Crystal & Symmetry & Case & Theory & Remark & Result \\
\hline
the gas-phase protolysis W(OH)Br4 + H2O → W(OH)2Br3 + HBr & - & - & ωB97X-D3(BJ) & - & ΔS‡(298 K, 1 bar) relative to separated reactants on the doublet surface -156.7 J/(mol K); ZPE(TS) − ΣZPE(isolated reactants) for the doublet path -4.3 kJ/mol \\
amorphous In-Ga-Zn oxide (In:Ga:Zn = 1:3:2) & - & O atom (bonded to 2 Ga and 1 Zn; 3.49 Å from the defect) at interstitial H (charge +1; as a hydroxyl; nearest metals Ga at 2.4 Å, Zn at 2.6 Å, Ga at 2.7 Å, Ga at 2.9 Å and Zn at 3.0 Å) & LAK on r²SCAN geometries & such values missed their lab check; a learned potential made the glass & ¹⁷O quadrupole coupling C_Q (eQV_zz/h) 5.46 MHz \\
B3-type ZnO with cation-site occupancies of 25% Li and 25% B & - & stress-free, one quasi-random Zn24Li12B12O48 cell & HSE06 on r²SCAN+rVV10 geometries & not checked against measurements & E − E$_{wz}$ 13.6 meV per formula unit \\
single hydrogen atom on a suspended single-layer 1H-WS$_2$ membrane with one sulfur atom missing from its upper side & - & - & RPBE-D3(0) on r²SCAN+rVV10 geometries & barely checked against measurements & ΔE$_{trap}$ at the deepest site (relative to a pristine-sheet adatom, negative if trapped) -1.92 eV \\
C diffusion in bulk fcc Cu & - & - & RPBE & the same calculation in r2SCAN missed its lab check & interstitial C migration barrier 1.06 eV \\
fluorinated α-Al2O3(0001), with 10.2 F per nm² & - & ligand transfer F* + Al(C2H5)3 → C2H5* + AlF(C2H5)2, which hands C2H5 to a top Al atom (originally bonded to 2 O and 2 F), 1.37 nm² cell & rev-vdW-DF2//r²SCAN+rVV10 & not checked against measurements; the starting site has a lower form & pre-reaction adsorption energy, negative for a bound state -1.17 eV; energy of the separated products relative to the separated reactants -0.54 eV; reaction energy before product desorption, relative to the separated reactants -1.46 eV; E$_{des}$(product) 0.92 eV \\
gaseous CuCp(C2Me2) & - & name: (2-butyne)(cyclopentadienyl)copper & binary-encounter-Bethe (BEB) theory on G0W0 levels//ωB97X-D3(BJ) & not checked against measurements & total ionization cross section at an incident electron energy of 8 eV 0.239 Å²; total ionization cross section at an incident electron energy of 10 eV 0.999 Å²; total ionization cross section at an incident electron energy of 12 eV 2.10 Å²; total ionization cross section at an incident electron energy of 15 eV 4.46 Å²; total ionization cross section at an incident electron energy of 20 eV 9.57 Å²; total ionization cross section at an incident electron energy of 30 eV 17.3 Å² \\
reaction ZrCpCl2* → ZrCl2* + (Cp)* on Al-terminated D023-ZrAl3(110) & - & - & optB88-vdW//rev-vdW-DF2 & this method puts whole depositions too far uphill & ΔE$_r$ (each adsorbed species calculated separately) 0.80 eV \\
B3 aluminum arsenide & - & H$_{i}$-C$_{As}$ pair, charge -2, atom: C with 4 Al at 1.97 to 2.02 Å, part of the defect & PBEsol ΔSCF on r²SCAN geometries & such values missed their lab check; one k-point can split like atoms by about 0.3 eV & C 1s XPS chemical shift vs. C on the As site (q = -1) -0.70 eV \\
nitrogen dangling bond with three Ga neighbours plus an added F atom, near the interface of an Al$_2$O$_3$ on GaN(0001) stack & - & 1.3 Å into the GaN from interface 2, the N face, (000-1), of GaN against Al2O3 & HISS & one site in one model; a lower structure may be missing; the passivant doesn't stay bonded at the defect; the defect moves or rebonds away from this site; the same calculation in HSE06 missed its lab check & 0/-1 trap level above the GaN valence band edge 1.52 eV \\
tetragonal zirconium silicate & I4$_1$/amd, no. 141 & Vac$_{O}$-F$_{O}$ pair, charge +3 & DFT-r2SCAN & - & Bader charge on a single O atom at 3.9 Å from the defect centre -1.49 e; Bader charge on a single O atom at 4.0 Å from the defect centre -1.47 e; Bader charge on a single Zr atom at 4.9 Å from the defect centre 2.72 e \\
amorphous gallium zinc oxide with an atomic Ga:Zn ratio of 5:1 & - & O atom (bonded to 3 Ga and 1 Zn at 1.86 to 2.10 Å), defect-free, quenched sample 8 & DFT-r2SCAN & such values missed their lab check; a learned potential made the glass & ¹⁷O quadrupole coupling C_Q (eQV_zz/h) -3.46 MHz; η (EFG) 0.24 \\